First-principles data

According to r2SCAN+rVV10, KAl2Br7 (P21/c) has a rms displacement along one axis at 0 K (K) of 0.079 Å, a rms displacement along one axis at 0 K (Al) of 0.058 Å and a rms displacement along one axis at 0 K (Br) of 0.061 Å.
At the r2SCAN+rVV10 level, LaAsTe (Pnma, no. 62) shows a rms displacement along one axis at 0 K (La) of 0.035 Å, a rms displacement along one axis at 0 K (As) of 0.043 Å and a rms displacement along one axis at 0 K (Te) of 0.038 Å.
At the r2SCAN+rVV10 level, inverse perovskite Sr3SbN shows a rms displacement along one axis at 0 K (Sr) of 0.046 Å, a rms displacement along one axis at 0 K (Sb) of 0.041 Å and a rms displacement along one axis at 0 K (N) of 0.062 Å.
At the r2SCAN level, SrPtO3 (Cmcm) shows a rms displacement along one axis at 0 K (Sr) of 0.037 Å, a rms displacement along one axis at 0 K (Pt) of 0.025 Å and a rms displacement along one axis at 0 K (O) of 0.052 Å.
According to r2SCAN, CsSn (P-43n) has a rms displacement along one axis at 0 K (Cs) of 0.056 Å and a rms displacement along one axis at 0 K (Sn) of 0.050 Å.
According to r2SCAN, Sn3Fe2Mn (Cmmm, no. 65) has a rms displacement along one axis at 0 K (Mn) of 0.041 Å, a rms displacement along one axis at 0 K (Fe) of 0.042 Å and a rms displacement along one axis at 0 K (Sn) of 0.038 Å.
According to r2SCAN, FeAl (iron monoaluminide) (P4/mmm, no. 123) has a rms displacement along one axis at 0 K (Fe) of 0.044 Å and a rms displacement along one axis at 0 K (Al) of 0.050 Å.
At the r2SCAN level, Cu2ZnO3 (Pmmn) shows a rms displacement along one axis at 0 K (Cu) of 0.042 Å, a rms displacement along one axis at 0 K (Zn) of 0.045 Å and a rms displacement along one axis at 0 K (O) of 0.057 Å.
According to r2SCAN+rVV10, Al2Te2Se (Imm2, no. 44) has a rms displacement along one axis at 0 K (Al) of 0.055 Å, a rms displacement along one axis at 0 K (Te) of 0.041 Å and a rms displacement along one axis at 0 K (Se) of 0.050 Å.
At the r2SCAN level, Sn2MgO5 (Cmcm, no. 63) shows a rms displacement along one axis at 0 K (Mg) of 0.051 Å, a rms displacement along one axis at 0 K (Sn) of 0.030 Å and a rms displacement along one axis at 0 K (O) of 0.056 Å.
At the r2SCAN level, face-centered cubic actinium shows a rms displacement along one axis at 0 K (Ac) of 0.042 Å.
At the r2SCAN level, Ta4Sr5O15 (P-3c1, no. 165) shows a rms displacement along one axis at 0 K (Sr) of 0.041 Å, a rms displacement along one axis at 0 K (Ta) of 0.026 Å and a rms displacement along one axis at 0 K (O) of 0.058 Å.